{"compound": "TbNiC2", "space_group": "Amm2, orthorhombic", "method": "DFT-r2SCAN", "ΔHf [eV atom⁻¹]": -0.50}
{"compound": "YRuPO", "space_group": "P4/nmm, tetragonal", "method": "vdW-DF2", "calculated Eg [eV]": 0.00}
{"compound": "Na2CaSiSe4", "space_group": "I-42m, tetragonal", "method": "DFT-r2SCAN", "CBM effective mass [m_0]": 0.26}
{"compound": "TeAsI", "space_group": "C2/m, monoclinic", "method": "HSE06+D3", "volume [Å3/atom]": 32.0}
{"compound": "NbAu6Zn", "space_group": "P4/mmm, tetragonal", "method": "DFT-HSE06", "volume [Å3/atom]": 17.4}
{"compound": "CuIn3", "space_group": "P63/mmc", "method": "DFT-r2SCAN", "volume [Å3/atom]": 22.8}
{"compound": "wolframite-type nickel(II) tungstate", "system": "+4.5% axial strain along [010] at fixed cross-section", "method": "DFT-PBEsol", "magnetic moment per atom [μ_B/atom]": 0.33}
{"compound": "Mg6Rh2Pt", "space_group": "P-3m1, trigonal", "system": "+2% biaxial strain in (0001), no Poisson relaxation", "method": "DFT (LDA)", "density of electronic states g(E) within roughly 0.2 eV on either side of the Fermi level [states/eV per atom]": 0.319}
{"compound": "HfScIr2", "space_group": "P42/mmc, tetragonal", "system": "+3.6% axial strain in the [100] direction", "method": "DFT-PBEsol", "remark": "doubtful: the cells may differ in a second way, such as a distortion that only some of them made, so their differences needn't come from the stated change", "density of electronic states g(E) within roughly 0.4 eV on either side of the Fermi level [states/eV per atom]": 0.557}
{"compound": "HfSn2TiS8", "space_group": "C2/m, monoclinic", "system": "+3.6% equibiaxial strain in (001)", "method": "optPBE-vdW", "volume [Å3/atom]": 24.5}
{"compound": "Ag9Cu", "space_group": "Pmmm, orthorhombic", "method": "GFN1-xTB (tight binding)", "bulk modulus [GPa]": 110}
{"compound": "osmium(IV) chloride", "space_group": "Cmmm, orthorhombic", "system": "+2% biaxial strain in (001), no Poisson relaxation", "method": "rev-vdW-DF2", "maximum local spin moment [μ_B]": 1.282, "strain energy Es [meV atom⁻¹]": 0.929, "mean biaxial stress (tension positive) [GPa]": 0.619}
{"compound": "Ru7GeSi6", "space_group": "P4/mmm", "method": "MACE-MPA-0 (machine-learned potential)", "remark": "without LO-TO splitting", "maximum zone-center phonon frequency (no LO-TO splitting) [cm⁻¹]": 410}
{"compound": "CdCr2SnO6", "space_group": "R3, rhombohedral", "method": "PBEsol+U", "CBM effective mass [m_0]": 0.42}
{"compound": "LaCr2Si2", "space_group": "I4/mmm, tetragonal", "system": "+1.6% axial strain along [110] at fixed cross-section", "method": "DFT-PBEsol", "density of electronic states g(E) within roughly 0.2 eV on either side of the Fermi level [states/eV per atom]": 0.536, "maximum local spin moment [μ_B]": 2.296, "strain energy Es [meV atom⁻¹]": 2.574, "σ (uniaxial, tension positive) [GPa]": 2.973}
{"compound": "SrBa4Se4S", "space_group": "Immm", "method": "DFT-HSE06", "calculated density [g cm⁻³]": 4.719, "⟨dNN⟩ [Å]": 3.209, "length of lattice vector a [Å]": 4.590, "unit-cell parameter b [Å]": 6.547, "c lattice constant [Å]": 23.07, "avg. NN distance at the Ba site (6 neighbors) [Å]": 3.277}